DFT results

We ran HSE on tetragonal Ge2Pb3ZnO6 (P4mm) and found that its calculated band-gap energy is 1.93 eV.
When a freestanding sheet of NiO is calculated with WC, the calculated band-gap energy is 0.00 eV.
When triclinic C10H5ClO3 (P-1) (at 2 gigapascals) is calculated with rVV10, the calculated band-gap energy is 2.04 eV.
When vacancy-ordered double perovskite Rb2SeBr6 is calculated with HSE, the calculated band-gap energy is 2.67 eV.